Within PBE0-D3(BJ), the gas-phase reaction HfH4 + H2O → HfH3(OH) + H2 (remark: not checked against measurements) is found to have a ΔH_298K for the reaction of -201.1 kJ mol⁻¹ and a ΔS of reaction at T = 298 K and p = 1 bar of -8 J/(mol K). the gas-phase protolysis Mo(CH2CHCH2)Cp(CO)2 + N2H4 → Mo(NH2NH)Cp(CO)2 + CH3CHCH2 was studied in PBE0-D3(BJ)//ωB97X-D3(BJ) (remark: the same calculation in ωB97M-V missed its lab check on transition metals' reaction enthalpies), where its 298 K reaction enthalpy equals 17.1 kJ mol⁻¹. the gas-phase reaction SiCl3(CH2CH2CH3) + SiH3OSiOSiH3 → SiCl(OSiH3)2(SiCl2(CH2CH2CH3)) (second reactant: a molecular model of a twofold Si, which is a silylene; surface modeled: silica) was studied in PBE0-D3(BJ)//ωB97X-D3(BJ) (remark: not checked against measurements), where its 298 K reaction enthalpy equals -162.2 kJ mol⁻¹. Within ωB97M(2)//PBE0-D3(BJ), the gas-phase reaction Pb(NEtMe)4 → Pb(NHMe)(NEtMe)3 + C2H4 (remark: not checked against measurements) is found to have a ΔH_298K for the reaction of 79.0 kJ mol⁻¹.